DFT results

We ran r2SCAN+rVV10 on monoclinic (P21/c) HfO2 with Ce on 9.38% of the cation sites (stress-free, one quasi-random Hf29Ce3O64 cell) and found that its mean BEC of Ce is 5.46 e, its mean BEC of Hf is 5.19 e and its mean BEC of O is -2.61 e.
When polar orthorhombic (Pca21) ZrO2 with Ce on 18.8% of the cation sites (stress-free, one quasi-random Zr26Ce6O64 cell) is calculated with r2SCAN+rVV10, the mean BEC of Ce is 5.56 e, the mean BEC of Zr is 5.46 e and the mean BEC of O is -2.74 e.